CH$_{3}$CH(CH$_{3}$)NCH$_{2}$ adsorbed on the Al/Ni-terminated NiAl(110) surface
functional: rev-vdW-DF2
shortest bond from adsorbate C to surface Ni: 1.98 Å
shortest bond from adsorbate N to surface Al: 2.01 Å
longest C-N bond length within the adsorbate: 1.50 Å
C-C bond length within the adsorbate: 1.52 Å

Ni(CO)4 adsorbed on bare NiSi(010), in the setting Pnma, whose b is the shortest axis, coverage 0.89 per nm², intact
functional: rev-vdW-DF2
remark: may include a relaxation of the slab itself; partly dissociated, with a bond stretched by over 18%; the thin slab distorts; the surface is metastable, as it has a lower form; at best metastable, as a reacted form is lower in r2SCAN+rVV10
shortest bond from adsorbate C to surface Ni: 1.84 Å

CH adsorbate on Ni(111)
functional: rev-vdW-DF2
shortest bond from adsorbate C to surface Ni: 1.83 Å
C-H bond length within the adsorbate: 1.10 Å

cyclo[CH$_{2}$CH$_{2}$CH$_{2}$CH$_{2}$CH] adsorbed on the Ni-terminated (100) surface of δ-Ni$_{2}$Si (lattice axes b < a < c)
functional: rev-vdW-DF2
shortest bond from adsorbate C to surface Ni: 2.00 Å
shortest bond from adsorbate H to surface Ni: 1.70 Å
longest C-C bond length within the adsorbate: 1.54 Å
C-H bond length within the adsorbate: 1.20 Å